{"formula": "TiOBr", "sg": "Pmmn", "case": "Cl substituting for Br, 1 in 8", "xc": "LDA", "remark": "doubtful: it includes the strain energy of another functional's geometry", "substitution energy [eV]": -0.46}
{"formula": "inverse perovskite TlCa₃N", "case": "Pb-for-Ca substitution (PbCa), site fraction 1/24", "xc": "PET-MAD-S 1.6 (machine-learned potential)", "substitution energy [eV]": 0.96}
{"formula": "K3Na3Nb8P5O35", "sg": "R32", "case": "N substituting for O (site 6 of 7), 1 in 35", "xc": "HSE06", "remark": "doubtful: it includes the strain energy of another functional's geometry", "substitution energy [eV]": 2.78}
{"formula": "InCuGeO₄", "sg": "#9", "case": "Cr-for-Ge substitution (CrGe), site fraction 1/4", "xc": "PBEsol", "substitution energy [eV]": -0.15}
{"formula": "SnSc₆MgN₈", "sg": "#111", "case": "C-for-N substitution (CN) (next to 1 Mg and 3 Sc), site fraction 1/16", "xc": "MACE-MPA-0 (machine-learned potential)", "substitution energy [eV]": 4.04}
{"formula": "Ag2B2S3Se", "sg": "C2", "case": "Te substituting for S (site 2 of 2), 1 in 12", "xc": "r2SCAN+D3(BJ)", "remark": "doubtful: it includes the strain energy of another functional's geometry", "substitution energy [eV]": 1.48}
{"formula": "Al₃AgAu₄Ca₂", "sg": "#21", "case": "In-for-Al substitution (InAl) (5-fold site), site fraction 1/9", "xc": "PBEsol", "substitution energy [eV]": 0.57}
{"formula": "paratellurite (tellurium dioxide)", "case": "Ag-for-Te substitution (AgTe), site fraction 1/16", "xc": "r2SCAN+rVV10", "substitution energy [eV]": 4.52}
{"formula": "GaRu₂Y₅", "sg": "#69", "case": "Al-for-Ga substitution (AlGa), site fraction 1/4", "xc": "r2SCAN", "substitution energy [eV]": 0.59}
{"formula": "Cd₅MgS₆", "sg": "#146", "case": "Cu-for-Cd substitution (CuCd) (site 3 of 3), site fraction 1/20", "xc": "r2SCAN", "substitution energy [eV]": 1.92}
{"formula": "PbTa₂K₃O₉", "sg": "#164", "case": "Ba-for-K substitution (BaK) (site 1 of 2), site fraction 1/6", "xc": "r2SCAN+SOC", "substitution energy [eV]": -4.89}
{"formula": "Al₂MgBa₂As₄", "sg": "#2", "case": "Na-for-Mg substitution (NaMg), site fraction 1/4", "xc": "PBEsol", "substitution energy [eV]": 0.65}
{"formula": "Ca4BiTe2Br", "sg": "I4/mmm", "case": "I substituting for Te, 1 in 10", "xc": "PBEsol", "remark": "doubtful", "substitution energy [eV]": 0.46}
{"formula": "CaZrIr4Si4", "sg": "P4/mmm", "case": "Pd substituting for Ir, 1 in 12", "xc": "BEEF-vdW", "remark": "doubtful: it includes the strain energy of another functional's geometry", "substitution energy [eV]": 0.63}
{"formula": "NiRu₂B₂", "sg": "#127", "case": "Al-for-Ni substitution (AlNi), site fraction 1/8", "xc": "optB88-vdW", "remark": "doubtful: it includes the strain energy of another functional's geometry", "substitution energy [eV]": -0.34}
{"formula": "Al₅Mo", "sg": "#167", "case": "Ga-for-Al substitution (GaAl) (next to 9 Al and 3 Mo), site fraction 1/40", "xc": "r2SCAN+rVV10", "substitution energy [eV]": 0.33}
{"formula": "Ga8As3Sb5", "sg": "Amm2", "case": "Se substituting for Sb (site 3 of 4), 1 in 10", "xc": "BEEF-vdW", "remark": "doubtful", "substitution energy [eV]": -0.35}
{"formula": "1T-tantalum disulfide", "case": "Y-for-Ta substitution (YTa), site fraction 1/9", "xc": "MACE-MPA-0 (machine-learned potential)", "remark": "doubtful: it includes the strain energy of another functional's geometry", "substitution energy [eV]": -1.27}
{"formula": "CaGe2O5", "sg": "P-1", "case": "Ba substituting for Ca, 1 in 4", "xc": "HSE06", "substitution energy [eV]": 1.15}
{"formula": "ZrIn6", "sg": "Fm-3m", "case": "Mg substituting for In, 1 in 24", "xc": "HSE06", "substitution energy [eV]": -0.43}
{"formula": "InCuNi₄", "sg": "#216", "case": "Ag-for-Ni substitution (AgNi), site fraction 1/16", "xc": "HSE06", "remark": "not the ground state; doubtful", "substitution energy [eV]": 0.94}
{"formula": "In7N3P3As", "sg": "Cm", "case": "Pb substituting for In (site 3 of 7), 1 in 14", "xc": "r2SCAN", "substitution energy [eV]": 1.67}
{"formula": "La2Ag2Al3", "sg": "C2/m", "case": "Ga substituting for Al (5-fold site), 1 in 12", "xc": "r2SCAN", "substitution energy [eV]": -0.25}
{"formula": "zinc peroxide", "sg": "#205", "case": "Cd-for-Zn substitution (CdZn), site fraction 1/16", "xc": "SevenNet-l3i5+D3(BJ) (machine-learned potential)", "substitution energy [eV]": 0.86}
{"formula": "SnSi₅C₄Ge₂", "sg": "#25", "case": "As-for-C substitution (AsC) (site 1 of 4), site fraction 1/16", "xc": "SCAN+rVV10", "remark": "doubtful: it includes the strain energy of another functional's geometry", "substitution energy [eV]": 0.66}
{"formula": "Al₄Zr₈CN₃", "sg": "#164", "case": "P-for-N substitution (PN) (site 2 of 2), site fraction 1/9", "xc": "r2SCAN+D3(BJ)-ATM", "substitution energy [eV]": 2.14}
{"formula": "VTi₃Si₈", "sg": "#5", "case": "Bi-for-Si substitution (Bi_Si) (site 5 of 6), site fraction 1/24", "xc": "HSE06", "substitution energy [eV]": 3.43}
{"formula": "alpha-AuTi", "case": "Pt-for-Ti substitution (PtTi), site fraction 1/16", "xc": "PBEsol", "substitution energy [eV]": 0.44}
{"formula": "Cr3Si-type trimolybdenum silicide", "case": "Al-for-Mo substitution (AlMo), site fraction 1/24", "xc": "PET-MAD-S 1.6 (machine-learned potential)", "substitution energy [eV]": 0.50}
{"formula": "Co₆Fe₅Mn", "sg": "#12", "case": "Ni-for-Co substitution (NiCo) (next to 6 Fe and 2 Mn), site fraction 1/12", "xc": "HSE06", "remark": "doubtful: it includes the strain energy of another functional's geometry", "substitution energy [eV]": 0.06}
{"formula": "monoclinic Pt₃Si", "case": "Bi-for-Si substitution (BiSi), site fraction 1/8", "xc": "HSE06", "substitution energy [eV]": 3.08}
{"formula": "Al₂CuAg", "sg": "#156", "case": "Ga-for-Al substitution (GaAl) (next to 3 Ag and 9 Al), site fraction 1/18", "xc": "PET-MAD-S 1.6 (machine-learned potential)", "substitution energy [eV]": 0.16}